Computed values

Task: estimate the r2SCAN+U result for wolframite-type FeNbO4.
Answer: one-dimensional rms displacement of Fe atoms at 298 K 0.067 Å, one-dimensional rms displacement of Nb atoms at 298 K 0.060 Å and one-dimensional rms displacement of O atoms at 298 K 0.074 Å

Task: estimate the r2SCAN and r2SCAN+rVV10 result for ordered MgTe0.5Se0.5 (P3m1, trigonal) (remark: signs depend on the cell's orientation).
Answer: r33^ion -1.70 pm/V, r13^ion 0.22 pm/V, r22^ion 0.06 pm/V and r51^ion 0.33 pm/V

Q: What does r2SCAN give for GeIrTe (P21/c)?
A: The phonon contribution to the Helmholtz free energy (T = 50 K) is 31 meV atom⁻¹, the phonon contribution to the Helmholtz free energy (T = 100 K) is 28 meV atom⁻¹, the phonon contribution to the Helmholtz free energy (T = 200 K) is 10 meV atom⁻¹, the phonon contribution to the Helmholtz free energy (T = 298 K) is -19 meV atom⁻¹, the phonon contribution to the Helmholtz free energy (T = 600 K) is -151 meV atom⁻¹ and the phonon contribution to the Helmholtz free energy (T = 1000 K) is -385 meV atom⁻¹.

Q: What does r2SCAN with spin–orbit coupling give for electrons in 6-MnP4 (P-1) (remark: The undoped crystal's own electrons and holes change the coefficient by 10 μV/K or more up to 10¹⁸ per cm³ at 600 K and up to 10²⁰ at 900 K, and the second set's often at heavier doping and lower temperature too. Those values, of which some even have their sign reversed, hang on the gap, and on giving electrons and holes the same relaxation time. r2SCAN usually makes a gap too narrow. HSE06 gives these bands a gap of 1.61 eV)?
A: The Seebeck coefficient at 600 K and a carrier concentration of 1e+18 cm⁻³ is -422 μV K⁻¹, the Seebeck coefficient at 600 K and a carrier concentration of 1e+19 cm⁻³ is -522 μV K⁻¹, the Seebeck coefficient at 600 K and a carrier concentration of 1e+20 cm⁻³ is -330 μV K⁻¹ and the Seebeck coefficient at 600 K and a carrier concentration of 1e+21 cm⁻³ is -139 μV K⁻¹.

Q: What does HSE06 with spin–orbit coupling give for mobile electrons in TlAlO2 (Fd-3m, cubic)?
A: The largest ratio of power factor to scattering time at 300 K with a thermopower of at least 100 μV/K in magnitude is 2.6 ×10¹⁰ W/(m K² s).

Task: estimate the r2SCAN+U result for Mn3O4 (I41/amd, tetragonal) (600 K).
Answer: frequency ω at which the normalized cumulative κ_L of 100 nm grains reaches 50% 92 cm⁻¹ and frequency ω at which the normalized cumulative κ_L of 100 nm grains reaches 90% 367 cm⁻¹

Q: What does r2SCAN give for Ag2FeSnS4 (I-42m, tetragonal) (300 K)?
A: The phononic part of the thermal conductivity is 1.4 W/m-K, the lattice thermal conductivity κ_pure of isotopically pure material is 1.4 W/m-K, the lattice contribution to the thermal conductivity with 100 nm grains is 0.99 W/m-K, the phononic thermal diffusivity is 0.83 mm²/s, the isochoric volumetric heat capacity is 1.68 MJ/(m³ K) and the heat-capacity-weighted anharmonic phonon linewidth as a percentage of frequency is 3.9.

Q: What does r2SCAN give for LiNd2HO3 (Immm, orthorhombic) (300 K)?
A: The 50% thermal conductivity accumulation frequency is 65 cm⁻¹ and the 90% thermal conductivity accumulation frequency is 388 cm⁻¹.

Q: What does r2SCAN give for TiPN3 (Amm2, orthorhombic)?
A: The average vibrational frequency of the titanium atoms is 321 cm⁻¹, the average vibrational frequency of the phosphorus atoms is 538 cm⁻¹ and the average vibrational frequency of the nitrogen atoms is 587 cm⁻¹.

Q: What does HSE06 with spin–orbit coupling give for CoGeS (P21/c, monoclinic)?
A: The undoped σ/τ along the least conducting axis at 300 K is 0.0022 ×10¹⁸ per Ω m s, the undoped σ/τ along the least conducting axis at 600 K is 0.26 ×10¹⁸ per Ω m s and the undoped σ/τ along the least conducting axis at 900 K is 1.5 ×10¹⁸ per Ω m s.

Q: What does r2SCAN give for Ba2PrNbO6 (R-3) (remark: 4f levels left out)?
A: The E_above_hull is 0.0 meV atom⁻¹ and the crystal density is 6.25 g/cc.
In the lab, Ba2PrNbO6 (Fm-3m) shows a density of 6.462 g/cm³.

Task: estimate the r2SCAN+rVV10 and r2SCAN result for TeS (P1, triclinic).
Answer: maximum longitudinal piezoelectric modulus e 1.46 C/m2, effective d_33 along the optimum direction 101 pC/N, largest shear piezoelectric modulus d 182 pC/N, hydrostatic piezoelectric strain coefficient (magnitude) 31.3 pC/N, effective g_33 along the optimum direction 359 mV m/N and square of the maximum thickness-mode electromechanical coupling factor 35.6 %

Task: estimate the r2SCAN result for olivine Tm2ZnS4 (300 K).
Answer: 3rd-order/2nd-order force ratio in percent for thermal displacements with classical statistics 20, four-phonon scattering as a percentage of all scattering of heat-carrying phonons 7 and percentage contribution of tunneling to thermal conductivity 4

Task: estimate the r2SCAN with spin–orbit coupling result for mobile electrons in Y2HfO5 (Cmcm, orthorhombic).
Answer: Seebeck coefficient at 600 K and a carrier concentration of 1e+18 cm⁻³ -502 μV K⁻¹, Seebeck coefficient at 600 K and a carrier concentration of 1e+19 cm⁻³ -307 μV K⁻¹ and Seebeck coefficient at 600 K and a carrier concentration of 1e+20 cm⁻³ -132 μV K⁻¹

Task: estimate the r2SCAN with spin–orbit coupling result for mobile electrons in PdV2O6 (C2/c, monoclinic) (remark: The undoped crystal's own electrons and holes change the coefficient by 10 μV/K or more up to 10¹⁸ per cm³ at 600 K and up to 10¹⁹ at 900 K, and the second set's often at heavier doping and lower temperature too. Those values, of which some even have their sign reversed, hang on the gap, and on giving electrons and holes the same relaxation time. r2SCAN usually makes a gap too narrow. HSE06 gives these bands a gap of 1.99 eV).
Answer: maximum PF/τ at 300 K 6.1 ×10¹⁰ W/(m K² s), maximum PF/τ at 600 K 10 ×10¹⁰ W/(m K² s) and maximum PF/τ at 900 K 12 ×10¹⁰ W/(m K² s)

Task: estimate the r2SCAN result for Y4C7 (P21/c, monoclinic).
Answer: one-dimensional rms displacement of Y atoms at 298 K 0.070 Å and one-dimensional rms displacement of C atoms at 298 K 0.080 Å